DFT results

At the r2SCAN level, LaNdPt<sub>6</sub>Rh<sub>4</sub> (space group Immm) (remark: doubtful) shows an energy relative to the composition-weighted average of LaRh<sub>2</sub>Pt<sub>3</sub> and NdRh<sub>2</sub>Pt<sub>3</sub> in their Cmmm forms of 0.859 meV/atom.